At the HSE06 on r2SCAN geometries level, an O atom (bonded to 2 Ga and 1 Zn; 3.89 Å from the defect) at interstitial H (charge -1; as H on metal; nearest metals In at 1.8 Å, In at 2.0 Å, Ga at 2.1 Å, In at 2.6 Å and In at 3.5 Å) in amorphous oxide with a metal composition of In:Ga:Zn = 4:2:3 (remark: such values missed their lab check; a learned potential made the glass; usually not the lowest form at this charge) shows a ¹⁷O quadrupole coupling C_Q (eQV_zz/h) of 4.04 MHz.
At the HSE06 on r2SCAN geometries level, an O atom (bonded to 1 Ga and 2 Zn; to 1 In, 1 Ga and 1 Zn without the defect; 2.35 Å from the defect) at an O vacancy (charge +2; the missing O was bonded to 2 In and 2 Zn; nearest metals Zn at 1.9 Å, Zn at 2.3 Å, In at 2.3 Å, In at 3.0 Å and Zn at 3.3 Å) in reduced-density amorphous InGaZnO4 (ρ = 4.75 g cm⁻³) (remark: such values missed their lab check; a learned potential made the glass; the structure isn't a minimum in HSE06; includes a lasting rearrangement of the glass) shows a ¹⁷O quadrupole coupling C_Q (eQV_zz/h) of 3.57 MHz.
At the DFT-r2SCAN level, an O atom (bonded to 3 In and 1 Ga; to 2 In and 1 Ga without the defect; 3.64 Å from the defect) at interstitial H (charge +1; as a hydroxyl; nearest metals Zn at 2.4 Å, In at 2.6 Å, In at 2.7 Å, Zn at 2.8 Å and Ga at 2.9 Å) in amorphous In-Ga-Zn oxide (In:Ga:Zn = 2:2:1) (remark: such values missed their lab check; a learned potential made the glass; the sign means little, as η is near 1) shows a ¹⁷O quadrupole coupling C_Q (eQV_zz/h) of -2.19 MHz and an asymmetry η_Q of the quadrupole coupling tensor of 0.90.
At the LAK on r2SCAN geometries level, an O atom (bonded to 1 In and 3 Zn; 3.75 Å from the defect) at an O vacancy holding one H (charge +1; as H on metal; the missing O was bonded to 1 In and 2 Zn; nearest metals Zn at 1.8 Å, Zn at 1.9 Å, In at 2.8 Å, Zn at 2.8 Å and Zn at 3.3 Å) in amorphous oxide with a metal composition of In:Ga:Zn = 1:1:2 (remark: such values missed their lab check; a learned potential made the glass) shows a ¹⁷O quadrupole coupling C_Q (eQV_zz/h) of -2.60 MHz.
At the HSE06 on r2SCAN geometries level, an O atom (bonded to 4 In; 3.97 Å from the defect) at interstitial H (charge -1; as a hydroxyl; nearest metals In at 2.6 Å, In at 2.6 Å, In at 2.8 Å, In at 2.9 Å and In at 3.0 Å) in amorphous oxide with a metal composition of In:Ga:Zn = 10:1:1 (remark: such values missed their lab check; a learned potential made the glass; it may ionize in a larger cell; metals trap two of the electrons, and in HSE06 such forms are almost never as stable as charge +1; includes a lasting rearrangement of the glass) shows a ¹⁷O quadrupole coupling C_Q (eQV_zz/h) of 2.20 MHz.
According to DFT-r2SCAN, an O atom (of a hydroxyl; neighbours Zn at 2.04 Å (which has 4 O), Zn at 2.11 Å (4 O), In at 2.30 Å (5 O); H at 0.991 Å; 0.99 Å from the defect) at an O vacancy holding two H (charge +2; as one H on metal and a hydroxyl; the missing O was bonded to 2 In and 1 Zn; nearest metals In at 2.0 Å, In at 2.1 Å, Zn at 2.3 Å, In at 3.2 Å and Zn at 3.3 Å) in amorphous oxide with a metal composition of In:Ga:Zn = 5:1:3 (remark: such values missed their lab check; a learned potential made the glass) has a ¹⁷O quadrupole coupling C_Q (eQV_zz/h) of -4.34 MHz and an asymmetry η_Q of the quadrupole coupling tensor of 0.42.
According to DFT-r2SCAN, an O atom (bonded to 1 In and 3 Zn; 3.25 Å from the defect) at an O vacancy holding two H (charge +2; as one H on metal and a hydroxyl; the missing O was bonded to 1 In and 2 Zn; nearest metals Zn at 1.9 Å, In at 2.2 Å, Zn at 2.4 Å, In at 3.1 Å and Zn at 3.6 Å) in amorphous In-Ga-Zn oxide (In:Ga:Zn = 2:1:3) (remark: such values missed their lab check; a learned potential made the glass) has a ¹⁷O quadrupole coupling C_Q (eQV_zz/h) of 3.41 MHz and an asymmetry η_Q of the quadrupole coupling tensor of 0.38.
At the LAK on r2SCAN geometries level, an O atom (bonded to 2 In and 1 Ga; 1.58 Å from the defect) at interstitial H (charge +1; as a hydroxyl; nearest metals Ga at 2.3 Å, In at 2.4 Å, Ga at 2.5 Å, Ga at 2.8 Å and In at 3.0 Å) in amorphous oxide with a metal composition of In:Ga:Zn = 2:1:1 (remark: such values missed their lab check; a learned potential made the glass) shows a ¹⁷O quadrupole coupling C_Q (eQV_zz/h) of -3.57 MHz.
According to r2SCAN with semicore states, an O atom (bonded to 4 In at 2.09 to 2.36 Å) in amorphous oxide with a metal composition of In:Ga:Zn = 3:1:1 (quenched, defect-free, sample ID 4) (remark: such values missed their lab check; a learned potential made the glass) has a ¹⁷O quadrupole coupling C_Q (eQV_zz/h) of 2.80 MHz.
At the LAK on r2SCAN geometries level, an O atom (bonded to 3 Ga; 2.78 Å from the defect) at interstitial H (charge -1; as a hydroxyl; nearest metals Ga at 2.3 Å, Ga at 2.6 Å, Ga at 2.7 Å, In at 2.8 Å and Ga at 3.1 Å) in a-InGaO (In:Ga = 1:2) (remark: such values missed their lab check; a learned potential made the glass; metals trap two of the electrons, and in HSE06 such forms are almost never as stable as charge +1; includes a lasting rearrangement of the glass) shows a ¹⁷O quadrupole coupling C_Q (eQV_zz/h) of 4.89 MHz.
At the LAK on r2SCAN geometries level, an O atom (bonded to 1 In, 1 Ga and 2 Zn; 2.85 Å from the defect) at interstitial H (charge -1; as H on metal; nearest metals Zn at 1.8 Å, In at 1.8 Å, Zn at 3.0 Å, Ga at 3.0 Å and In at 3.0 Å) in amorphous oxide with a metal composition of In:Ga:Zn = 2:1:2 (remark: such values missed their lab check; a learned potential made the glass; usually not the lowest form at this charge; includes a lasting rearrangement of the glass) shows a ¹⁷O quadrupole coupling C_Q (eQV_zz/h) of -1.31 MHz.
According to DFT-r2SCAN, an O atom (bonded to 2 Ga and 1 Zn; 2.80 Å from the defect) at an O vacancy holding two H (charge 0; as two H on metals; the missing O was bonded to 1 Ga and 2 Zn; nearest metals Zn at 1.8 Å, Zn at 1.9 Å, Ga at 2.4 Å, Zn at 3.3 Å and Ga at 3.3 Å) in amorphous oxide with a metal composition of In:Ga:Zn = 1:1:4 (remark: such values missed their lab check; a learned potential made the glass) has a ¹⁷O quadrupole coupling C_Q (eQV_zz/h) of 4.81 MHz and an asymmetry η_Q of the quadrupole coupling tensor of 0.57.
According to LAK on r2SCAN geometries, an O atom (bonded to 1 Ga and 2 Zn; 3.36 Å from the defect) at an O vacancy holding one H (charge +1; as H on metal; the missing O was bonded to 1 Ga and 3 Zn; nearest metals Zn at 1.7 Å, Zn at 1.9 Å, Zn at 2.1 Å, Ga at 2.7 Å and In at 3.5 Å) in amorphous oxide with a metal composition of In:Ga:Zn = 1:2:1 (remark: such values missed their lab check; a learned potential made the glass) has a ¹⁷O quadrupole coupling C_Q (eQV_zz/h) of 3.16 MHz.
According to LAK on r2SCAN geometries, an O atom (bonded to 2 In and 2 Ga at 1.89 to 2.15 Å) in amorphous In-Ga oxide (In:Ga = 1:1) (defect-free, quenched sample 2) (remark: such values missed their lab check; a learned potential made the glass) has a ¹⁷O quadrupole coupling C_Q (eQV_zz/h) of 1.46 MHz.
According to DFT-r2SCAN, an O atom (bonded to 1 In and 3 Zn; to 2 In and 2 Zn without the defect; 2.42 Å from the defect) at an O vacancy (charge 0; the missing O was bonded to 1 In and 3 Zn; nearest metals In at 1.7 Å, Zn at 1.8 Å, Zn at 1.9 Å, Zn at 2.3 Å and Zn at 3.4 Å) in amorphous In-Zn oxide (In:Zn = 1:3) (remark: such values missed their lab check; a learned potential made the glass) has a ¹⁷O quadrupole coupling C_Q (eQV_zz/h) of -1.16 MHz and an asymmetry η_Q of the quadrupole coupling tensor of 0.67.